{"compound": "Si₃GeS₈", "space_group": "I4̄2m, No. 121", "method": "HISS+SOC", "remark": "doubtful: it includes the strain energy of another functional's geometry", "energy of mixing ΔE_mix (reference states: GeS₂ and SiS₂, both in space group P42/nmc) [meV atom⁻¹]": -0.865}